vacancy-compensated Sc-doped Pca2₁ Hf0.5Zr0.5O2, Sc on 6.25% of cation sites and vacancies on 1.56% of O sites, epitaxial constraint: polar phase (001), biaxial strain 0%, orientation of lowest energy for this phase, 1 SQS, Hf15Zr15Sc2O63; r²SCAN+rVV10; effective coordination number of scandium: 6.2; mean bond length around Sc: 2.137 angstrom; effective coordination number of hafnium: 6.7; mean bond length around Hf: 2.129 angstrom; effective coordination number of zirconium: 6.7; mean bond length around Zr: 2.142 angstrom
HfO2, tetragonal, S.G. P42/nmc, cation sites 12.5% Sc and 12.5% Ta, zero stress, one Hf24Sc4Ta4O64 special quasirandom structure (SQS); r²SCAN+rVV10 (remark: the tetragonal cell is distorted, and is tetragonal only on average); effective coordination number of scandium: 6.1; mean bond length around Sc: 2.138 angstrom; effective coordination number of hafnium: 6.6; mean bond length around Hf: 2.130 angstrom; effective coordination number of tantalum: 5.7; mean bond length around Ta: 2.000 angstrom
antipolar Pbca phase of ZrO2 with Sc substituted on 6.25% of the cation sites and 1.56% of the O sites vacant for charge compensation, epitaxial constraint: polar phase (111), biaxial strain -2%, orientation of lowest energy for this phase, 1 SQS, Zr30Sc2O63; r²SCAN+rVV10; effective coordination number of scandium: 6.3; mean bond length around Sc: 2.125 angstrom; effective coordination number of zirconium: 6.7; mean bond length around Zr: 2.132 angstrom; effective coordination number of oxygen: 3.4; mean bond length around O: 2.130 angstrom
tetragonal (P42/nmc) Hf0.5Zr0.5O2 with Sc on 3.12% of the cation sites and Ta on 3.12% of the cation sites, stress-free, one quasi-random Hf15Zr15ScTaO64 cell; r²SCAN+rVV10; effective coordination number of scandium: 6.5; mean bond length around Sc: 2.165 angstrom; effective coordination number of hafnium: 6.6; mean bond length around Hf: 2.140 angstrom; effective coordination number of zirconium: 6.7; mean bond length around Zr: 2.152 angstrom
monoclinic HfO2, space group P21/c, doped with scandium (6.25% of cation sites) and containing 1.56% compensating oxygen vacancies, epitaxial constraint: polar phase (111), biaxial strain +2%, orientation of lowest energy for this phase, 1 SQS, Hf30Sc2O63; r²SCAN+rVV10; effective coordination number of scandium: 6.1; mean bond length around Sc: 2.123 angstrom; effective coordination number of hafnium: 6.6; mean bond length around Hf: 2.120 angstrom; effective coordination number of oxygen: 3.4; mean bond length around O: 2.118 angstrom
antipolar Pbca phase of ZrO2 with Sc substituted on 6.25% of the cation sites and 1.56% of the O sites vacant for charge compensation, zero stress, one Zr30Sc2O63 special quasirandom structure (SQS); r²SCAN+rVV10; effective coordination number of scandium: 6.3; mean bond length around Sc: 2.143 angstrom; effective coordination number of zirconium: 6.8; mean bond length around Zr: 2.146 angstrom; effective coordination number of oxygen: 3.4; mean bond length around O: 2.144 angstrom
ZrO2 in the orthorhombic Pbcn structure with 12.5% Sc and 12.5% Nb substitution on the cation sublattice, zero stress, one Zr24Sc4Nb4O64 special quasirandom structure (SQS); r²SCAN+rVV10; effective coordination number of scandium: 5.8; mean bond length around Sc: 2.107 angstrom; effective coordination number of zirconium: 5.7; mean bond length around Zr: 2.091 angstrom; effective coordination number of niobium: 5.5; mean bond length around Nb: 1.976 angstrom